Simulation summary

- α-cristobalite SiO2(101) with 4.9 single silanols per nm², band of the Mo-O stretch of O bonded to Mo (one mode per cell) at the reacting site after the step O-MoOCl3* + H2S → O-MoOCl2(SH)* + HCl (earlier: MoOCl4 binds at O-H and loses Cl as HCl), 1.6 nm² cell: DFT (PBEsol) (remark: the product may have lower forms) average length of the stretching bonds 1.664 angstrom
- hydroxylated monoclinic HfO2(001), with 7.6 bridging OH per nm², band of the antisymmetric Hf-O stretch of OH bonded to two Hf (mixed with the symmetric Hf-O stretch of OH bonded to two Hf; Hf-O stretch of OH bonded to two Hf; 2 modes per cell) at the reacting site after the step O-H* + O-HfCl3* → (O)2HfCl2* + HCl (earlier: HfCl4 binds at O-H and loses Cl as HCl; one surface proton had also moved), 1.1 nm² cell: r2SCAN+rVV10 (remark: the product may have lower forms) average length of the stretching bonds 2.137 angstrom, axial component of the bond's Cartesian interatomic force constant 5.6 eV/Å²
- hydroxylated h-La2O3(0001) slab carrying 10.0 OH groups per nm², band of the O-H stretch of hydrogen-bonded OH bonded to three La (one mode per cell) at the reacting site after the step O-H* + O-HfCl3* → (O)2HfCl2* + HCl (earlier: HfCl4 binds at O-H and loses Cl as HCl), 1.2 nm² surface cell: DFT (PBEsol) (remark: one of several forms of this termination; the product may have lower forms) average length of the stretching bonds 0.997 angstrom
- bare (111)-oriented Ir, band of the symmetric Pt-C stretch of CH3 bonded to Pt (one mode per cell) at the reacting site after the step Pt(MeCp)Me3 → C9H15Pt* + H* (Pt(MeCp)Me3 dissociates at a C-H bond of the ring's methyl), 1.0 nm² surface cell: r2SCAN+rVV10 (remark: the product may have lower forms) average length of the stretching bonds 2.043 angstrom, axial component of the bond's Cartesian interatomic force constant 10.9 eV/Å²
- amorphous Al2O3 with 7.2 OH per nm², band of the Al-O stretch of OH bonded to Al (one mode per cell) at the reacting site before the step O-H* + SiMe3(NMe2) → O-SiMe3* + HNMe2, 1.1 nm² cell: r2SCAN+rVV10 (remark: one small patch, and a learned potential made the glass) average length of the stretching bonds 1.716 angstrom, axial component of the bond's Cartesian interatomic force constant 21.6 eV/Å²
- amorphous InGaZnO4 surface model (OH coverage = 6.9 nm⁻²), band of the antisymmetric Si-O stretch of O bonded to Ga and Si (mixed with the Ga-O stretch of O bonded to Ga and Si; one mode per cell) at the reacting site after the step O-H* + O-SiH2(NHtBu)* → (O)2SiH2* + tBuNH2 (earlier: SiH2(NHtBu)2 binds at O-H and loses NHtBu as tBuNH2), 1.2 nm² surface cell: r2SCAN+rVV10 (remark: one small patch, and a learned potential made the glass; the product may have lower forms) average length of the stretching bonds 1.630 angstrom, axial component of the bond's Cartesian interatomic force constant 26.1 eV/Å², fraction of the band's vibrational character from the assigned motion 56 %
- (0001)-oriented β-Si3N4 with 6.0 NH2 and 6.0 NH surface species per nm², band of the C-H stretch of CH bonded to two C and Ru (5 modes per cell) at the reacting site after the step N-H* + RuCp2 → N-Ru(C5H5)* + CpH, 1.5 nm² surface cell: r2SCAN+rVV10 (remark: the product may have lower forms) average length of the stretching bonds 1.082 angstrom, axial component of the bond's Cartesian interatomic force constant 33.5 eV/Å²
- OH/Si(111) at 1 ML coverage (one OH atop each surface Si), band of the O-H stretch of weakly hydrogen-bonded OH bonded to Si (one mode per cell) at the reacting site after the step O-H* + MoO2Cl2 → O-MoO2Cl* + HCl, 1.2 nm² surface cell: r2SCAN+rVV10 (remark: an idealized termination; the product may have lower forms) average length of the stretching bonds 0.965 angstrom, axial component of the bond's Cartesian interatomic force constant 48.1 eV/Å², d(H···O) 2.27 angstrom
- bare Ni(111), band of the Mo-Cl stretch of Cl bonded to Mo (one mode per cell) at the reacting site after the step MoO2Cl2 → MoO2Cl* + Cl*, 0.8 nm² cell: r2SCAN+rVV10 (remark: the product may have lower forms) average length of the stretching bonds 2.269 angstrom, axial component of the bond's Cartesian interatomic force constant 14.1 eV/Å²
- Ru(0001), with a quarter layer of O in hcp hollows (2×2), band of the symmetric C-H stretch of CH3 bonded to O (one mode per cell) at the reacting site after the step MeOH → OMe* + H* (MeOH dissociates at a bond to H), 1.0 nm² cell: r2SCAN+rVV10 (remark: the product may have lower forms) average length of the stretching bonds 1.093 angstrom, axial component of the bond's Cartesian interatomic force constant 30.1 eV/Å²
- bare (110)-oriented Mo, band of the Al-O stretch of O bonded to Al, C and two Mo (mixed with the skeletal bend at O bonded to Al, C and two Mo; skeletal bend at Mo bonded to Al, 10 Mo and O; the higher in wavenumber of 2 such; one mode per cell) at the reacting site after the step AlMe2(OiPr) → AlMe(OiPr)* + Me*, 1.1 nm² surface cell: r2SCAN+rVV10 (remark: the product may have lower forms) average length of the stretching bonds 1.867 angstrom, axial component of the bond's Cartesian interatomic force constant 7.9 eV/Å², fraction of the band's vibrational character from the assigned motion 21 %
- (10-10) surface of AlN with one NH2 group bonded to each outermost aluminum and one hydrogen atom to each outermost nitrogen, band of the antisymmetric Si-C stretch of CH3 bonded to Si (mixed with the rock of CH3 bonded to Si; 2 modes per cell) at the reacting site after the step N-H* + SiMe3(NMe2) → N-SiMe3* + HNMe2, 0.9 nm² surface cell: DFT (PBEsol) (remark: the product may have lower forms) average length of the stretching bonds 1.881 angstrom
- Si0.5Ge0.5(100), with OH on each dimer's Si and H on its Ge, on alternate sides of the row, band of the symmetric Hf-N stretch of N bonded to two C and Hf (mixed with the rock of CH3 bonded to N; symmetric N-C stretch of CH3 bonded to N; one mode per cell) at the reacting site after the step O-H* + Hf(NMe2)4 → O-Hf(NMe2)3* + HNMe2, 1.2 nm² surface cell: r2SCAN+rVV10 (remark: one random arrangement of the alloy; the product may have lower forms) average length of the stretching bonds 2.017 angstrom, axial component of the bond's Cartesian interatomic force constant 19.5 eV/Å², fraction of the band's vibrational character from the assigned motion 50 %
- GaAs(110) (bare), band of the symmetric Si-C stretch of CH3 bonded to Si (one mode per cell) at the reacting site after the step SiMe3(NMe2) → SiMe3* + NMe2*, 1.4 nm² surface cell: DFT (PBEsol) (remark: the product may have lower forms) average length of the stretching bonds 1.870 angstrom
- MgO(100) (bare), band of the symmetric N-C stretch of CH3 bonded to N (one mode per cell) at the reacting site after the step SiMe3(NMe2) → SiMe3* + NMe2*, 1.4 nm² surface cell: rev-vdW-DF2 (remark: the product may have lower forms) average length of the stretching bonds 1.441 angstrom
- 4H-SiC(0001) with each surface Si atom singly terminated by hydrogen, band of the Si-H stretch of SiH bonded to three C (4 modes per cell) at the reacting site after the step Si-H* + Hf(NMe2)4 → Si-Hf(NMe2)3* + HNMe2, 1.0 nm² surface cell: rev-vdW-DF2 (remark: the product may have lower forms) average length of the stretching bonds 1.508 angstrom
- bare beta-Ga2O3 (010), band of the symmetric C-H stretch of CH3 bonded to N (2 modes per cell) at the reacting site after the step SiMe3(NMe2) → SiMe3* + NMe2*, 1.4 nm² surface cell: DFT (PBEsol) (remark: the product may have lower forms) average length of the stretching bonds 1.106 angstrom
- Ge(100)-(2×1) with 0.5 ML OH and 0.5 ML H (one of each on every dimer, OH all on one side of the row), band of the antisymmetric Si-C stretch of CH3 bonded to Si (mixed with the rock of CH3 bonded to Si; one mode per cell) at the reacting site after the step O-H* + SiMe3(NMe2) → O-SiMe3* + HNMe2, 1.3 nm² surface cell: DFT (PBEsol) (remark: the product may have lower forms) average length of the stretching bonds 1.867 angstrom